Calculated properties

LaPd5 (space group No. 191) / r²SCAN / superconducting gap variation across the Fermi surface (r2SCAN, SOC-corrected where applicable) 77 % / defect-free London length λ_L calculated with r2SCAN, including the spin-orbit correction if any 64 nm / ξ_0 (clean limit, r2SCAN + any SOC correction) 110 nm / twice the first moment of the Eliashberg function α²F(ω) 79.4 meV² / r2SCAN logarithmically averaged phonon energy ħω_log, with the spin-orbit coupling correction if any 8.1 meV